Calculated properties

In2O3(111) (bixbyite, clean surface), surface In atom (bonded to 5 O, and to N of the adsorbate; 1.0 Å below the adsorbate-free surface's top heavy atom; one of 2 alike) beside intact adsorbed SiMe2(NMe2)2, at a coverage of 0.56/nm² / r2SCAN+rVV10 / minimum In–O bond length 2.08 Å / max. In-O bond distance 2.30 Å / In–N(ads) bond length 2.45 Å